When the (210) MoHfGe surface (space group Pnma) is calculated with DFT (r2SCAN), the r²SCAN ΔE_ads(F) is -1.756 eV.
We ran DFT (r2SCAN) on the (0001) Al₅Mn₂ surface (space group P6₃/mmc) and found that its r²SCAN ΔE_ads(F) is -2.175 eV.
We ran DFT (r2SCAN) on the (111) surface of L12 ScAl3 (space group Pm-3m) and found that its r²SCAN ΔE_ads(F) is -1.828 eV.
We ran DFT (r2SCAN) on the (011) Zr₆O₂N surface (space group Pnnm) and found that its r²SCAN ΔE_ads(F) is -2.805 eV.
When the (001) PdVTi₂ surface (space group P4/mmm) is calculated with DFT (r2SCAN), the r²SCAN ΔE_ads(F) is -2.501 eV.
We ran DFT (r2SCAN) on the (110) surface of Fe7Ni (space group Im-3m) and found that its r²SCAN ΔE_ads(F) is -1.383 eV.
When the (111) Co₄MnNb surface (space group F4̄3m) is calculated with DFT (r2SCAN), the r²SCAN ΔE_ads(F) is -1.605 eV.
We ran DFT (r2SCAN) on the (210) Ti₂Ge surface (space group Pnma) (slab: large) and found that its r²SCAN ΔE_ads(F) is -2.729 eV.